Calculated properties

RPBE + transition-state theory with a kT/h prefactor predicts that a Si dangling bond (backed by three Si, a model of the Pb1 centre) near the interface of SiO2 on Si(001) (0.6 Å into the Si from interface 2, total charge 0, reaction: Si-H + HCl → Si-Cl + H2) (remark: one path at one site in one model; not checked against measurements) has a log10 of the forward rate constant (s⁻¹) from the ZPE-corrected barrier at 125 °C of 2.3, a log10 of the forward rate constant (s⁻¹) from the ZPE-corrected barrier at 400 °C of 6.9, a log10(k_reverse [s⁻¹]) at 125 °C, incl. ZPE of -7.1 and a log10(k_reverse [s⁻¹]) at 400 °C, incl. ZPE of 1.3.